Computed values

Compound, Functional, Remark, Result
CH2C(O)CHC(C)O* fragmentation step giving CH2C(CH)O* + CCO* on an Ru(0001) slab, harmonic transition-state theory on r2SCAN+rVV10//rev-vdW-DF2, the same calculation in rev-vdW-DF2 missed its lab check on barriers, "log10 of the forward rate coefficient in s⁻¹ at 200 °C 3.6; log10 of the forward rate coefficient in s⁻¹ at 300 °C 5.5; log10 of the forward rate coefficient in s⁻¹ at 400 °C 6.9; log10(k_rev/s⁻¹) at 300 °C, per site at unit coverages 4.8"
reaction CH3NCH2* + O* → CH3NCH* + OH* on the Mo(321) surface, harmonic transition-state theory on r2SCAN+rVV10//rev-vdW-DF2, the same calculation in rev-vdW-DF2 missed its lab check on barriers, "log10 of the forward rate constant in s⁻¹ at 200 °C, per site at unit coverages -1.4; log10 of the forward rate constant in s⁻¹ at 300 °C, per site at unit coverages 1.1; log10 of the forward rate constant in s⁻¹ at 400 °C, per site at unit coverages 2.8; log10(k_rev/s⁻¹) at 300 °C, per site at unit coverages 3.0"